Relaxed structures from a DFT study of Ru on Ga's site in GaP (F-43m)

They can include metastable forms and reference structures, such as a clean host or a free molecule. Learned potentials proposed many of the starting structures, and made any amorphous part.

A periodic cell (Ga127P128Ru, charge +1), relaxed in DD-r2SCAN (10.7% exact exchange):
256
Lattice="-10.8878 10.8878 10.8878 10.8878 -10.8878 10.8878 10.8878 10.8878 -10.8878" pbc="T T T"
Ga 10.887 8.166 -8.166
Ga 8.168 10.89 -8.162
P 12.248 6.805 -6.805
P 9.526 9.526 -6.805
P 6.807 12.253 -6.802
Ga 10.886 5.447 -5.444
Ga 16.328 5.441 -5.441
Ga 8.162 8.167 -5.447
Ga 5.447 10.89 -5.441
Ga 10.888 10.885 -5.444
P 6.803 4.085 -4.084
P 12.248 4.086 -4.082
P 4.083 6.805 -4.082
P 9.524 6.806 -4.085
P 6.804 9.526 -4.083
P 9.527 12.245 -4.082
P 4.088 12.255 -4.082
Ga 10.887 2.731 -2.722
Ga 16.326 2.716 -2.716
Ga 2.725 5.441 -2.723
Ga 8.165 5.447 -2.723
Ga 13.61 5.447 -2.72
Ga 5.443 8.166 -2.722
Ga 10.887 8.166 -2.722
Ga 2.725 10.891 -2.721
Ga 8.165 10.885 -2.72
Ga 5.449 13.615 -2.716
P 1.36 1.361 -1.361
P 12.249 1.369 -1.36
P 17.694 1.362 -1.359
P 4.088 4.077 -1.361
P 9.527 4.086 -1.361
P 14.971 4.085 -1.359
P 1.362 6.803 -1.362
P 6.804 6.805 -1.361
P 12.25 6.806 -1.359
P 4.083 9.527 -1.361
P 9.524 9.525 -1.359
P 1.36 12.249 -1.361
P 6.803 12.247 -1.359
P 4.08 14.97 -1.359
P 1.359 17.691 -1.359
Ga 0 0.003 0.004
Ga 16.339 0.007 0.007
Ga 2.724 2.719 -0.002
Ga 8.169 2.722 -0.004
Ga 13.616 2.73 0.007
Ga 5.447 5.441 -0.002
Ga 10.888 5.447 0.001
Ga 2.722 8.165 -0.003
Ga 8.162 8.165 0.004
Ga 5.44 10.885 0.003
Ga 10.886 10.885 0.001
Ga 2.719 13.607 0.003
Ga 8.159 13.602 0.007
Ga -0.002 16.328 0.004
Ga 5.435 16.325 0.007
Ga 2.718 19.052 0.001
P 9.526 1.348 1.349
P 1.36 -1.361 1.361
P 12.249 -1.36 1.37
P 17.694 -1.36 1.362
P -1.361 1.367 1.367
P 4.086 1.358 1.359
P 14.973 1.363 1.364
P 1.362 4.082 1.359
P 6.807 4.079 1.359
P 12.249 4.085 1.362
P 4.083 6.804 1.359
P 9.526 6.805 1.361
P 1.36 9.527 1.358
P 6.798 9.526 1.367
P 4.08 12.246 1.365
P 9.525 12.247 1.362
P 1.36 14.965 1.367
P 6.802 14.968 1.364
P -1.361 17.693 1.361
P 4.08 17.691 1.362
Ga 10.887 -2.722 2.732
Ga 16.326 -2.716 2.717
Ga 2.724 -0.003 2.719
Ga 8.169 -0.004 2.722
Ga 13.616 0.007 2.73
Ga 0.005 2.727 2.728
Ga 5.447 2.718 2.719
Ga 10.893 2.717 2.717
Ga 16.335 2.725 2.726
Ga -2.718 5.448 2.722
Ga 2.728 5.437 2.714
Ga 8.168 5.441 2.719
Ga 13.612 5.446 2.726
Ga -0.001 8.166 2.713
Ga 5.438 8.16 2.728
Ga 10.887 8.166 2.722
Ga 2.717 10.884 2.722
Ga 8.163 10.885 2.726
Ga -0.007 13.604 2.728
Ga 5.44 13.606 2.726
Ga 2.719 16.329 2.726
P 6.803 -4.084 4.086
P 12.248 -4.083 4.087
P 4.088 -1.362 4.077
P 9.527 -1.361 4.087
P 14.971 -1.36 4.086
P 1.362 1.359 4.082
P 6.807 1.358 4.079
P 12.249 1.362 4.086
P -1.361 4.096 4.096
P 4.085 4.08 4.081
P 9.527 4.077 4.077
P 14.974 4.086 4.086
P -4.071 6.805 4.096
P 1.361 6.804 4.075
P 6.807 6.804 4.082
P 12.248 6.805 4.083
P -1.362 9.528 4.075
P 4.07 9.527 4.096
P 9.527 9.527 4.083
P 1.36 12.236 4.096
P 6.8 12.246 4.086
P -1.363 14.973 4.082
P 4.08 14.967 4.086
Ga 10.886 -5.445 5.447
Ga 16.328 -5.441 5.442
Ga 2.725 -2.723 5.441
Ga 8.164 -2.723 5.447
Ga 13.61 -2.721 5.447
Ga 5.447 -0.002 5.442
Ga 10.888 0.001 5.447
Ga -2.718 2.722 5.448
Ga 2.728 2.714 5.438
Ga 8.168 2.719 5.442
Ga 13.612 2.725 5.447
Ga -5.445 5.448 5.448
Ga 0.025 5.445 5.446
Ga 5.451 5.437 5.438
Ga 10.888 5.441 5.441
Ga 2.72 8.14 5.446
Ga -2.721 8.192 5.446
Ga 8.168 8.165 5.443
Ga 13.606 8.167 5.443
Ga -0.027 10.886 5.446
Ga 5.443 10.884 5.448
Ga -2.729 13.618 5.438
Ga 2.717 13.61 5.448
Ga 8.163 13.607 5.447
P 12.248 -6.805 6.806
P 4.082 -4.082 6.805
P 9.524 -4.085 6.807
P 1.362 -1.362 6.803
P 6.804 -1.361 6.806
P 12.25 -1.359 6.807
P 4.083 1.359 6.804
P 9.526 1.361 6.806
P -4.071 4.096 6.805
P 1.361 4.075 6.804
P 6.807 4.082 6.804
P 12.248 4.083 6.805
P 4.091 6.804 6.804
P 9.528 6.803 6.803
P 14.967 6.805 6.806
P -4.092 9.528 6.804
P 6.808 9.527 6.805
P 4.07 12.236 6.805
P -1.363 12.257 6.804
P 6.798 14.965 6.806
P -1.308 6.858 6.858
P 1.307 9.474 6.858
Ga 2.72 5.445 8.14
Ga -2.721 10.886 8.14
Ga 10.887 -8.166 8.166
Ga 8.162 -5.447 8.167
Ga 5.443 -2.722 8.166
Ga 10.887 -2.722 8.166
Ga 2.722 -0.003 8.165
Ga 8.162 0.003 8.165
Ga -0.001 2.712 8.166
Ga 5.438 2.727 8.16
Ga 10.887 2.722 8.166
Ga -2.721 5.445 8.192
Ga 8.168 5.443 8.165
Ga 13.606 5.443 8.167
Ga -5.454 8.166 8.166
Ru -0.001 8.166 8.166
Ga 5.453 8.166 8.166
Ga 10.887 8.166 8.166
Ga 2.72 10.886 8.192
Ga 8.168 10.889 8.167
Ga -5.439 13.604 8.16
P 9.526 -6.805 9.527
P 6.804 -4.083 9.527
P 4.083 -1.362 9.527
P 9.524 -1.359 9.526
P 1.36 1.358 9.527
P 6.798 1.367 9.526
P -1.363 4.075 9.528
P 4.07 4.096 9.527
P 9.527 4.083 9.527
P -4.092 6.804 9.528
P 6.808 6.805 9.527
P 1.307 6.858 9.474
P -6.809 9.527 9.527
P -1.308 9.474 9.474
P 4.091 9.528 9.528
P 9.528 9.529 9.529
P -4.071 12.236 9.527
Ga 8.168 -8.163 10.891
Ga 5.447 -5.442 10.891
Ga 10.888 -5.445 10.885
Ga 2.725 -2.721 10.891
Ga 8.164 -2.721 10.885
Ga 5.44 0.002 10.886
Ga 10.886 0.001 10.885
Ga 2.717 2.722 10.884
Ga 8.163 2.725 10.886
Ga -0.027 5.445 10.887
Ga 5.443 5.448 10.884
Ga -2.721 8.14 10.887
Ga 2.72 8.192 10.887
Ga 8.168 8.167 10.889
Ga -5.445 10.884 10.884
Ga 0.025 10.886 10.887
P 9.527 -4.083 12.246
P 1.36 -1.362 12.249
P 6.803 -1.36 12.247
P 4.08 1.365 12.246
P 9.525 1.362 12.247
P 1.36 4.096 12.236
P 6.8 4.086 12.246
P 4.07 6.805 12.236
P -4.071 9.527 12.236
P 6.807 -6.802 12.253
P 4.088 -4.082 12.255
P -1.363 6.804 12.257
Ga 5.449 -2.716 13.615
Ga 2.719 0.002 13.607
Ga 8.159 0.007 13.602
Ga -0.007 2.727 13.605
Ga 5.44 2.726 13.607
Ga -2.729 5.437 13.618
Ga 2.717 5.448 13.61
Ga 8.163 5.446 13.607
Ga -5.439 8.16 13.605
P 4.08 -1.36 14.97
P 1.36 1.367 14.965
P 6.802 1.363 14.969
P -1.363 4.082 14.973
P 4.08 4.086 14.967
P 6.798 6.806 14.965
Ga -0.002 0.003 16.329
Ga 5.435 0.007 16.325
Ga 2.719 2.725 16.33
P 1.359 -1.359 17.691
P -1.361 1.361 17.693
P 4.08 1.362 17.692
Ga 2.718 0.001 19.053

A periodic cell (Ga127P128Ru, net moment 1 μB), relaxed in DD-r2SCAN (10.7% exact exchange):
256
Lattice="-10.8878 10.8878 10.8878 10.8878 -10.8878 10.8878 10.8878 10.8878 -10.8878" pbc="T T T"
P 9.525 9.525 -6.813
Ga 10.887 5.455 -5.457
Ga 5.443 5.444 -5.443
Ga 8.166 8.166 -5.449
P 6.809 4.085 -4.085
P 12.247 4.091 -4.09
P 4.085 6.81 -4.085
P 9.529 6.808 -4.087
P 6.808 9.529 -4.087
P 4.09 12.248 -4.09
Ga 5.451 2.727 -2.721
Ga 10.888 2.727 -2.725
Ga 16.33 2.722 -2.72
Ga 8.17 5.448 -2.724
Ga 13.609 5.448 -2.725
Ga 2.727 5.452 -2.721
Ga 5.447 8.171 -2.724
Ga 10.889 8.168 -2.725
Ga 2.727 10.889 -2.725
Ga 8.168 10.89 -2.725
Ga 5.447 13.609 -2.725
Ga 2.722 16.33 -2.72
P 6.809 1.363 -1.361
P 12.247 1.365 -1.362
P 17.687 1.358 -1.359
P 4.114 4.115 -1.367
P 9.529 4.087 -1.361
P 14.969 4.085 -1.362
P 1.362 6.81 -1.361
P 6.818 6.818 -1.363
P 12.249 6.807 -1.362
P 4.086 9.53 -1.361
P 9.53 9.531 -1.363
P 1.364 12.248 -1.362
P 6.806 12.249 -1.362
P 4.084 14.969 -1.362
P 1.358 17.687 -1.359
P 1.389 1.389 -1.278
Ga 5.448 0.004 0.001
Ga 10.887 0 -0.001
Ga 8.169 2.725 0
Ga 13.608 2.725 0.001
Ga 2.77 2.771 0.008
Ga 0.004 5.448 0.001
Ga 10.889 5.447 0.002
Ga 5.464 5.464 0.003
Ga 2.725 8.169 0
Ga 8.174 8.174 0.003
Ga -0.001 10.888 -0.001
Ga 5.447 10.889 0.002
Ga 2.724 13.609 0.001
P 1.276 -1.276 1.28
P -1.277 1.276 1.28
P 6.807 -1.361 1.36
P 12.247 -1.363 1.362
P 4.094 1.373 1.36
P 9.528 1.363 1.362
P 14.968 1.361 1.36
P 1.372 4.095 1.36
P 6.811 4.089 1.363
P 12.248 4.086 1.364
P -1.362 6.807 1.36
P 4.088 6.812 1.363
P 9.53 6.809 1.365
P 1.362 9.528 1.362
P 6.809 9.53 1.365
P -1.363 12.247 1.362
P 4.086 12.249 1.364
P 1.361 14.969 1.36
Ga 5.439 -2.718 2.718
Ga 10.887 -2.725 2.725
Ga 16.323 -2.726 2.725
Ga 2.7 0.012 2.685
Ga 8.167 -0.001 2.721
Ga 13.607 0.001 2.721
Ga 19.074 -0.012 2.685
Ga 0.011 2.701 2.685
Ga 5.452 2.726 2.725
Ga 10.888 2.725 2.725
Ga 16.336 2.718 2.718
Ga -2.719 5.439 2.718
Ga 8.17 5.448 2.726
Ga 13.611 5.446 2.727
Ga 2.726 5.452 2.725
Ga -0.001 8.168 2.721
Ga 5.447 8.17 2.726
Ga 10.889 8.168 2.729
Ga -2.726 10.887 2.725
Ga 2.724 10.888 2.725
Ga 8.167 10.89 2.729
Ga 0 13.608 2.721
Ga 5.445 13.611 2.727
Ga -2.727 16.323 2.725
Ga 2.718 16.336 2.718
Ga -0.012 19.075 2.685
P 6.8 -4.081 4.081
P 12.247 -4.086 4.089
P 4.065 -1.354 4.06
P 9.527 -1.362 4.083
P 14.967 -1.36 4.083
P 1.362 1.362 4.074
P 6.807 1.36 4.083
P 12.248 1.362 4.083
P 17.71 1.354 4.06
P -1.355 4.065 4.06
P 4.084 4.085 4.082
P 9.528 4.087 4.089
P 14.975 4.081 4.081
P -4.081 6.8 4.081
P 1.36 6.808 4.083
P 6.806 6.807 4.087
P 12.25 6.809 4.092
P -1.362 9.527 4.083
P 4.086 9.529 4.089
P 9.529 9.529 4.092
P -4.087 12.247 4.089
P 1.361 12.248 4.083
P 6.808 12.251 4.092
P -1.361 14.968 4.083
P 4.08 14.975 4.081
P 1.354 17.71 4.06
Ga 5.443 -5.443 5.444
Ga 2.717 -2.718 5.432
Ga 8.163 -2.721 5.442
Ga 13.608 -2.72 5.445
Ga -0.001 0 5.433
Ga 5.433 0.001 5.431
Ga 10.887 0 5.444
Ga 16.342 -0.001 5.431
Ga -2.718 2.718 5.432
Ga 2.721 2.721 5.439
Ga 8.166 2.72 5.445
Ga 13.612 2.721 5.442
Ga -5.444 5.443 5.444
Ga 0 5.433 5.431
Ga 5.443 5.444 5.445
Ga -2.722 8.163 5.442
Ga 2.72 8.167 5.445
Ga 8.166 8.167 5.45
Ga -0.001 10.888 5.444
Ga -2.721 13.609 5.445
Ga 2.721 13.613 5.442
Ga 10.886 -5.448 5.453
Ga 10.888 5.448 5.453
Ga -5.449 10.887 5.453
Ga 5.448 10.889 5.453
P 6.803 -6.804 6.808
P 12.252 -6.809 6.817
P 4.078 -4.079 6.797
P 9.524 -4.081 6.806
P 1.359 -1.36 6.798
P 6.796 -1.36 6.797
P 12.248 -1.36 6.806
P -1.36 1.36 6.798
P 4.079 1.359 6.801
P 9.526 1.36 6.806
P -4.079 4.079 6.797
P 1.358 4.08 6.801
P 6.802 4.078 6.803
P 12.25 4.081 6.806
P -6.805 6.804 6.808
P -1.361 6.797 6.797
P 4.077 6.802 6.803
P 9.523 6.809 6.817
P -4.082 9.525 6.806
P 1.359 9.527 6.806
P 6.809 9.523 6.817
P -1.36 12.249 6.806
P -6.81 12.253 6.817
P 4.081 12.251 6.806
Ga 10.898 -8.17 8.195
Ga 8.165 -5.442 8.168
Ga 5.439 -2.721 8.163
Ga 10.886 -2.72 8.167
Ga 2.719 -0.002 8.163
Ga 8.16 -0.001 8.162
Ga -0.003 2.719 8.163
Ga 5.44 2.717 8.164
Ga 10.888 2.72 8.167
Ga -2.722 5.44 8.163
Ga 2.717 5.44 8.164
Ga 8.16 5.436 8.167
Ga -5.443 8.165 8.168
Ga -0.001 8.161 8.162
Ga 5.436 8.161 8.167
Ga 10.876 8.171 8.195
Ga -8.171 10.899 8.195
Ga -2.721 10.887 8.167
Ga 2.719 10.889 8.167
Ga 8.17 10.877 8.195
P 9.529 -6.799 9.529
P 6.802 -4.081 9.526
P 4.08 -1.362 9.526
P 9.523 -1.36 9.526
P 1.356 1.357 9.525
P 6.801 1.358 9.527
P -1.362 4.081 9.526
P 4.069 4.069 9.525
P 9.524 4.078 9.527
P -4.082 6.803 9.526
P 1.358 6.801 9.527
P 6.773 6.773 9.521
P -6.8 9.529 9.529
P -1.361 9.523 9.526
P 4.078 9.525 9.527
P 9.498 9.499 9.61
Ga 8.19 -8.191 10.878
Ga 5.453 -5.454 10.886
Ga 2.724 -2.725 10.89
Ga 8.163 -2.721 10.889
Ga -0.001 0 10.891
Ga 5.44 -0.001 10.889
Ga -2.725 2.725 10.89
Ga 2.713 2.714 10.89
Ga 8.162 2.719 10.888
Ga -0.002 5.44 10.889
Ga 5.423 5.424 10.891
Ga 10.883 5.439 10.889
Ga -5.454 5.454 10.886
Ga 8.117 8.117 10.896
Ga -8.191 8.191 10.878
Ga -2.721 8.163 10.889
Ga 2.718 8.163 10.888
Ga 5.439 10.884 10.889
P 6.823 -6.824 12.244
P 4.089 -4.089 12.25
P -4.09 4.089 12.25
P -6.825 6.824 12.244
P 9.515 6.793 12.248
P 6.792 9.515 12.248
P 1.362 -1.363 12.252
P 6.801 -1.361 12.252
P -1.363 1.363 12.252
P 4.078 1.357 12.253
P 1.357 4.079 12.253
P 6.798 4.076 12.251
P -1.362 6.801 12.252
P 4.075 6.799 12.251
Ga 5.441 -2.723 13.615
Ga 2.719 -0.002 13.617
Ga -0.002 2.72 13.617
Ga 5.44 2.717 13.614
Ga -2.724 5.442 13.615
Ga 2.717 5.44 13.614
P 4.079 -1.363 14.98
P 1.358 1.359 14.98
P -1.363 4.079 14.98
P 4.081 4.081 14.975
P 6.802 6.803 14.97
Ga 2.715 -2.716 16.35
Ga -0.001 0 16.348
Ga -2.716 2.716 16.35
Ga 2.721 2.721 16.338
P 1.354 -1.355 17.721
P -1.355 1.355 17.721
Ru -0.001 0 21.677

A periodic cell (Ga127P128Ru, charge -1, net moment 2 μB), relaxed in DD-r2SCAN (10.7% exact exchange):
256
Lattice="-10.8878 10.8878 10.8878 10.8878 -10.8878 10.8878 10.8878 10.8878 -10.8878" pbc="T T T"
Ga 10.886 8.21 -8.21
Ga 8.164 10.911 -8.163
P 6.807 6.807 -6.807
P 12.239 6.827 -6.827
P 9.519 9.531 -6.808
P 6.789 12.252 -6.788
Ga 10.891 5.458 -5.457
Ga 5.447 5.447 -5.447
Ga 8.17 8.171 -5.449
Ga 5.436 10.891 -5.436
P 6.81 4.086 -4.086
P 12.249 4.09 -4.089
P 4.084 6.807 -4.084
P 9.529 6.807 -4.085
P 6.804 9.528 -4.082
P 4.076 12.25 -4.074
Ga 5.445 2.727 -2.727
Ga 10.89 2.726 -2.725
Ga 16.348 2.711 -2.71
Ga 2.727 5.442 -2.723
Ga 8.17 5.447 -2.725
Ga 13.614 5.443 -2.723
Ga 5.445 8.167 -2.722
Ga 10.891 8.167 -2.725
Ga 2.717 10.887 -2.717
Ga 8.166 10.89 -2.724
Ga 5.441 13.613 -2.717
Ga 2.716 16.337 -2.717
P 6.802 1.362 -1.362
P 12.25 1.363 -1.363
P 17.711 1.353 -1.352
P 4.099 4.098 -1.364
P 9.528 4.083 -1.361
P 14.976 4.08 -1.362
P 1.36 6.801 -1.36
P 6.813 6.812 -1.362
P 12.251 6.804 -1.362
P 4.082 9.526 -1.359
P 9.529 9.529 -1.362
P 1.358 12.25 -1.358
P 6.804 12.249 -1.359
P 4.08 14.973 -1.358
P 1.388 1.32 -1.32
Ga 5.432 0.002 -0.002
Ga 10.889 0.001 0
Ga 16.345 -0.003 0.003
Ga 2.724 2.723 -0.023
Ga 8.163 2.721 -0.002
Ga 13.615 2.721 0.001
Ga 0.003 5.431 0.003
Ga 10.889 5.444 0
Ga 5.451 5.451 -0.003
Ga 2.721 8.162 0
Ga 8.17 8.17 0.001
Ga -0.001 10.886 0
Ga 5.443 10.888 0.002
Ga 2.72 13.613 0.004
P 1.265 -1.266 1.266
P 6.8 -1.36 1.36
P 12.25 -1.361 1.362
P 17.703 -1.361 1.361
P -1.32 1.32 1.389
P 4.079 1.368 1.357
P 9.525 1.358 1.359
P 14.974 1.361 1.361
P 1.361 4.072 1.361
P 6.805 4.083 1.36
P 12.25 4.082 1.361
P -1.361 6.801 1.361
P 4.082 6.803 1.362
P 9.528 6.805 1.362
P 1.361 9.525 1.362
P 6.805 9.527 1.363
P -1.359 12.25 1.359
P 4.083 12.25 1.364
P 1.359 14.975 1.36
Ga 5.431 -2.718 2.719
Ga 10.889 -2.724 2.724
Ga 16.34 -2.715 2.715
Ga 2.677 0.002 2.678
Ga 8.162 -0.003 2.721
Ga 13.614 0.001 2.721
Ga -0.024 2.723 2.725
Ga 5.438 2.717 2.717
Ga 10.888 2.717 2.718
Ga 16.333 2.723 2.727
Ga -2.723 5.442 2.727
Ga 2.714 5.435 2.715
Ga 8.165 5.442 2.721
Ga 13.609 5.446 2.724
Ga -0.001 8.162 2.721
Ga 5.442 8.164 2.722
Ga 10.887 8.167 2.727
Ga -2.718 10.887 2.718
Ga 2.723 10.887 2.724
Ga 8.166 10.888 2.727
Ga 0.003 13.613 2.721
Ga 5.445 13.611 2.727
Ga -2.718 16.337 2.717
Ga 2.718 16.344 2.719
P 6.798 -4.081 4.081
P 12.248 -4.086 4.087
P 4.06 -1.351 4.061
P 9.525 -1.363 4.084
P 14.972 -1.361 4.083
P 1.356 1.368 4.08
P 6.802 1.359 4.081
P 12.249 1.359 4.083
P -1.365 4.098 4.1
P 4.08 4.081 4.081
P 9.525 4.075 4.076
P 14.968 4.085 4.085
P -4.085 6.807 4.085
P 1.361 6.803 4.083
P 6.803 6.803 4.081
P 12.249 6.805 4.085
P -1.36 9.526 4.083
P 4.086 9.528 4.087
P 9.527 9.527 4.087
P -4.075 12.25 4.076
P 1.363 12.25 4.084
P 6.807 12.25 4.089
P -1.359 14.973 4.081
P 4.08 14.977 4.081
Ga 5.446 -5.447 5.447
Ga 2.718 -2.718 5.432
Ga 8.164 -2.727 5.445
Ga 13.611 -2.721 5.442
Ga -0.003 0.002 5.433
Ga 5.43 -0.004 5.43
Ga 10.887 -0.002 5.444
Ga -2.728 2.727 5.446
Ga 2.716 2.717 5.439
Ga 8.162 2.718 5.441
Ga 13.608 2.722 5.446
Ga -5.448 5.447 5.448
Ga 5.44 5.44 5.441
Ga 10.884 5.436 5.437
Ga -2.723 8.167 5.446
Ga 2.721 8.164 5.442
Ga 8.164 8.161 5.446
Ga -5.436 10.891 5.437
Ga 0.001 10.888 5.444
Ga -2.718 13.613 5.441
Ga 2.726 13.611 5.445
Ga 10.891 -5.452 5.453
Ga -0.004 5.451 5.452
Ga 5.452 10.884 5.453
P 6.808 -6.809 6.809
P 12.251 -6.814 6.814
P 4.08 -4.081 6.799
P 9.525 -4.089 6.808
P 1.359 -1.36 6.801
P 6.798 -1.361 6.798
P 12.248 -1.363 6.806
P -1.363 1.362 6.803
P 4.08 1.359 6.803
P 9.526 1.36 6.805
P -4.087 4.086 6.811
P 1.36 4.083 6.806
P 6.801 4.077 6.802
P 12.247 4.082 6.805
P -6.807 6.807 6.807
P -1.362 6.812 6.813
P 4.08 6.803 6.803
P 9.523 6.788 6.79
P -4.083 9.528 6.805
P 1.362 9.527 6.806
P 6.814 9.524 6.814
P -1.36 12.249 6.805
P -6.789 12.252 6.79
P 4.088 12.25 6.808
Ga 10.921 -8.201 8.201
Ga 8.177 -5.461 8.177
Ga 5.444 -2.727 8.164
Ga 10.888 -2.727 8.167
Ga 2.72 -0.003 8.163
Ga 8.162 -0.003 8.162
Ga -0.003 2.721 8.164
Ga 5.44 2.718 8.163
Ga 10.885 2.724 8.167
Ga -2.725 5.447 8.171
Ga 2.72 5.442 8.166
Ga 8.16 5.442 8.161
Ga -5.45 8.171 8.171
Ga 0 8.17 8.171
Ga 5.445 8.161 8.165
Ga 10.864 8.163 8.165
Ga -8.164 10.911 8.165
Ga -2.725 10.89 8.167
Ga 2.727 10.888 8.167
Ga 8.2 10.854 8.201
P 9.535 -6.824 9.535
P 6.807 -4.089 9.526
P 4.083 -1.363 9.526
P 9.524 -1.363 9.525
P 1.358 1.358 9.526
P 6.804 1.36 9.527
P -1.362 4.083 9.529
P 4.076 4.075 9.526
P 9.525 4.085 9.526
P -4.086 6.807 9.529
P 1.361 6.805 9.529
P 6.789 6.788 9.524
P 12.244 6.808 9.52
P -6.809 9.531 9.52
P -1.363 9.529 9.53
P 4.087 9.527 9.528
P 9.568 9.499 9.568
Ru 10.846 -10.847 10.847
Ga 8.2 -8.201 10.922
Ga 5.452 -5.452 10.892
Ga 2.723 -2.724 10.889
Ga 8.166 -2.727 10.888
Ga -0.001 0.001 10.89
Ga 5.443 -0.002 10.888
Ga -2.726 2.726 10.891
Ga 2.717 2.717 10.889
Ga 8.166 2.724 10.886
Ga -0.001 5.444 10.89
Ga 5.436 5.436 10.885
Ga -5.458 5.458 10.892
Ga 10.885 5.455 10.886
Ga -8.211 8.21 10.886
Ga -2.726 8.167 10.891
Ga 2.726 8.167 10.887
Ga 8.164 8.163 10.865
P 4.086 -4.086 12.248
P 6.805 -1.363 12.248
P 4.082 1.359 12.25
P -4.09 4.09 12.25
P 6.804 4.082 12.248
P -6.828 6.827 12.239
P 4.084 6.805 12.249
P 9.519 6.808 12.245
P 6.814 -6.814 12.252
P 1.361 -1.361 12.25
P -1.363 1.363 12.251
P 1.36 4.082 12.251
P -1.363 6.804 12.251
Ga 5.442 -2.721 13.612
Ga 2.721 0.001 13.614
Ga 0 2.721 13.615
Ga 5.445 2.722 13.609
Ga -2.724 5.443 13.615
Ga 2.723 5.446 13.609
P 4.082 -1.361 14.973
P 1.36 1.361 14.975
P -1.363 4.08 14.977
P 4.084 4.085 14.969
Ga 2.714 -2.715 16.341
Ga 0.003 -0.003 16.345
Ga -2.711 2.711 16.349
Ga 2.727 2.723 16.334
P 1.361 -1.361 17.704
P -1.353 1.353 17.712
